Simulation summary

[r2SCAN] YFeNb2O8 in P2/c: largest atomic spin magnetic moment = 4.150 Bohr magnetons